First-principles data

formula  symmetry  system  functional  remark  result  lab value
cubic lanthanum oxide  -  La-site Lu (LuLa) (site 2 of 2), substituted fraction x = 1/16  DFT-r2SCAN  -  substitution energy -0.09 eV  -
dhcp aluminum(0001) surface  -  t_film = 7.1 Å  SCAN  -  surface energy 0.90 J/m2  Al (fcc, Fm-3m): mean surface energy 1.1 J/m²
monoclinic ordered AlP0.75As0.25  Cm  neutral As antisite on the Al site (AsAl) (site 1 of 4), relative to the pure elements, supercell of 48 atoms  PET-MAD-S 1.6 (machine-learned potential)  -  defect formation energy 2.69 eV  -
hexagonal WCr2P3 (tungsten chromium phosphide)  P-6m2  neutral P vacancy (VP) (next to 6 Cr), 24-atom supercell  DFT-PBEsol  -  density of states within about 0.4 eV of the Fermi level 0.707 states/eV per atom  -
InAl2SbAs2  Imm2  -  DFT-r2SCAN  -  volume 26.7 Å³/atom  -
cubic ordered AlAs0.75P0.25  Pm-3m  -  PET-OMat-S (machine-learned potential)  -  energy of formation -0.22 eV/atom  -
tetragonal Hf2O8SiTi  I-4m2  -  DFT-r2SCAN  -  volume 11.4 Å³/atom  -
CoNi3O4  Cmmm  -  HSE03  -  largest spin moment on one atom 2.634 μB  -
monoclinic CSi10Sn  Pm  -  DFT-PBEsol  doubtful: it includes the strain energy of another functional's geometry  energy of mixing from SnSi5 and CSi5 in the P3m1 structure -16.80 meV/atom  -
FeNiB2  Amm2  (010) surface, 7.3 Å film  DFT-PBE  -  density of states within about 0.2 eV of the Fermi level 0.552 states/eV per atom; spin polarisation near the Fermi level -14.86 %; largest spin moment on one atom 2.115 μB  -
monoclinic Al3As4Ga2Sb  Cm  neutral As vacancy (VAs) (site 1 of 4), relative to the pure elements, supercell of 30 atoms  DFT-r2SCAN  doubtful: it includes the strain energy of another functional's geometry  defect formation energy 3.91 eV  -
Na3BN2  P21/c  neutral B vacancy, 24-atom cell, from the pure elements  MACE-MPA-0+D3(BJ) (machine-learned potential)  -  defect formation energy 4.47 eV  -
rock-salt magnesium oxide(1 1 0) surface  -  t_film = 7.4 Å  PET-OMat-S (machine-learned potential)  -  surface energy 2.18 J/m2  MgO (Fm-3m): mean surface energy 1.2 J/m² (approximate)
trigonal AsGaInSb(11-20) surface  P3m1  t_film = 6.4 Å  DFT-PBEsol  -  ionization energy 4.95 eV  -
monoclinic MnVAlB2 (manganese vanadium aluminum boride)  C2/m  -  DFT-r2SCAN  -  mean distance from Mn to its 6 nearest neighbours 2.171 Å; mean distance from V to its 6 nearest neighbours 2.183 Å  -
hexagonal NbMoS4 (niobium molybdenum sulfide)  P-6m2  neutral Mo vacancy (VMo), 24-atom supercell  DFT-PBEsol  -  density of states within about 0.4 eV of the Fermi level 0.713 states/eV per atom  -
rhombohedral PbSSnTe  R3m  neutral Sn vacancy (VSn), relative to the pure elements, supercell of 28 atoms  DFT-PBEsol  doubtful: it includes the strain energy of another functional's geometry  defect formation energy 1.96 eV  -
hexagonal SSeZr  P63mc  -  DFT-r2SCAN  -  density of states within about 0.4 eV of the Fermi level 0.129 states/eV per atom  -
Na2HgO2 (sodium mercury oxide)  -  (110)-oriented slab, roughly 7 Å in thickness, outermost Hg sites occupied by Ca  DFT-PBE  -  ionization energy 2.48 eV  -
orthorhombic BaH2Te2Ti  Pmm2  neutral Te vacancy (VTe) (10-fold site), +0.75% biaxial epitaxial strain on (100) (ordered-phase indexing), 24-atom simulation cell, elemental phases as reference  PET-OMat-S (machine-learned potential)  -  defect formation energy 1.31 eV  -
orthorhombic Al2BN3(1 0 0) surface  Cmc21  t_film = 8.9 Å  r²SCAN+D4  -  ionization energy 4.99 eV  -
Bi4SSeTe4  C2/m  sheet, 1 layer  PBE+D3(BJ)  -  cleavage energy 0.42 J/m2  -
cubic CsRbZrCl6 (cesium rubidium zirconium chloride)  F-43m  -  DFT-r2SCAN  doubtful  hole mass (harmonic mean over directions) 1.871 m_e  -
MgZnSe2  R3m  -  SevenNet-l3i5+D3(BJ) (machine-learned potential)  without LO-TO splitting  top optical phonon 291 cm-1  -